Crystal & Space group & Case & Theory & Result & experiment \\
\hline
InAgSi2O6 & I-42m & - & SevenNet-l3i5+D3(BJ) (machine-learned potential) & cell volume per atom 9.2 Å3/atom & - \\
Cu3Co3Ni4 & P4mm & - & GGA-PBE & cell volume per atom 11.2 Å3/atom & - \\
wurtzite SiC & - & at 12 GPa, started as wurtzite & GW (G0W0 from PBE) & calculated lowest direct bandgap 5.119 eV & SiC (3C, F-43m) at ambient pressure: smallest direct gap 6.0 eV (298 K) \\
ordered In0.4Ga0.6As & R3m & - & HSE06 hybrid DFT & calculated band gap Eg 0.59 eV & In0.4Ga0.6As (alloy, F-43m): band gap 0.9 eV (polycrystal, direct, n-type, extrapolated to 0 K, optical absorption) \\
ScLuF6 & P2/m & - & GGA-PBE & calculated lowest direct bandgap 5.001 eV & - \\
Ag3AsO3 & R3c & -2% biaxial strain in the (0001) plane & SevenNet-0 (machine-learned potential) & strain energy per atom 3.025 meV atom⁻¹; avg. in-plane stress (+ = tension) -1.694 GPa & - \\
Ag2PdO2 & Immm & +0.75% shear strain between [010] and [001] & AM05 & strain energy per atom -0.016 meV atom⁻¹; shear stress σs -0.022 GPa & - \\
ordered Ge0.25Si0.75 & Pmn21 & -1.5% biaxial strain in the (001) plane & HSE06@PBE & calculated lowest direct bandgap 1.249 eV & - \\
AlN & - & - & GGA-PBE & frequency of the lowest Γ-point optical mode (negative values denote imaginary frequencies) 237.6 1/cm; direction-averaged optical dielectric constant 4.505; direction-averaged n(0) 2.122; optical anisotropy Δn (ne − no) 0.052 & electronic permittivity 4.6, refractive index 2.15 (wurtzite, 300 K, infrared) \\
Al2ZrO5 & Cmcm & +3% biaxial strain in the (001) plane, other dimensions held & r2SCAN meta-GGA & electron effective mass m* 1.37 m0 & - \\
GaAlNBi & Pmm2 & - & GGA-PBEsol & density of states within about 0.2 eV of the Fermi energy 0.399 states/eV per atom & - \\
ordered Hf0.6Zr0.4S2 & - & isolated sheet, +1.5% uniaxial strain along a shortest lattice vector, other dimensions held & RPBE & hole effective mass (harmonic mean over directions) 0.269 m0 & - \\